Computed values

Q: What does DFT (PBEsol) give for the band of the Si-O stretch of OH bonded to Si (mixed with the motion of the slab's own bonds; bend of OH bonded to Si; 2 modes per cell) at the reacting site before the step O-SiMe3* + ZnEt2 → O-ZnEt* + SiMe3Et (earlier: SiMe3(NMe2) binds at O-H and loses NMe2 as HNMe2) on α-cristobalite SiO₂(101) surface with 4.9 single silanol groups per nm² (1.6 nm² cell) (remark: such values missed their lab check in r2SCAN+rVV10)?
A: The intensity-weighted band center in the harmonic approximation is 954 cm-1.